Computed values

HfZrSiGeO8 (I-4m2); SevenNet-l3i5 (machine-learned potential); elastic Debye temperature: 562.0 K
Cd2HgF6 (Immm), (100) surface, 7.7 Å film; HSE06@PBE; electron affinity: 4.82 eV
VOTe (Cmmm), (100)-oriented surface, slab thickness = 12.8 Å; DFT-r2SCAN; magnetic moment: 0.41 μB/atom
BAs, neutral As vacancy in a sheet, 32-atom cell; DFT-r2SCAN; net spin moment of the cell: 1 μB
TiZrBa2O6 (Fm-3m); DFT-r2SCAN; mean electronic relative permittivity: 5.128; long-wavelength refractive index (mean over directions): 2.265; birefringence (extraordinary less ordinary index): 0.000
NiFe (C2), (100) surface, 4.0 Å film; DFT-PBEsol; surface energy: 2.36 J/m2
beta′-ZnCu, Nb incorporated on the Zn sublattice (Nb_Zn), substitution level 1/16; PET-OMAD-S (machine-learned potential); substitution energy: 1.43 eV
Rb3KSe2Br6Cl6 (R3m); PBE+D3(BJ); lattice constant a: 7.293 Å; lattice constant c: 35.33 Å
gamma titanium aluminide, (110)-oriented surface, slab thickness = 14.0 Å; WC (remark: doubtful: it includes the strain energy of another functional's geometry); surface energy: 1.81 J/m2
HfZr7C8 (C2/m); DFT-r2SCAN; density: 7.286 g/cm³; mean distance to the nearest neighbour: 2.345 Å; lattice constant a: 11.52 Å; lattice constant b: 6.652 Å; lattice constant c: 5.762 Å; β of the conventional cell: 109.5 °
Zn2SiGeN4 (Pc); DFT (LDA); calculated band gap: 2.91 eV
Bi3SbTe6 (Cm), nanosheet, 1-layer slab; DFT-HSE06; electron affinity: 4.23 eV